Computed values

compound  system  functional  remark  electronic energy of TS3 (In-O bond cleavage) relative to the separated reactants [kJ/mol]
In–O bond cleavage in InF2(H2O)-OIn(OH)2(H2O) (a cluster model of In2O3) by H2O2 in aqueous solution with the reagent's O–O bond left intact  3 added explicit waters, c(etchant) = 1 mol/L, via initial addition of the new group to the metal  ωB97M-V/SMD//B3LYP-D4  this method missed its lab check; a structure keeps a stray imaginary mode; includes the metal's uptake of water; the metal may hold too few waters; forms with a further bridge, which can be much lower, were left out  -88.2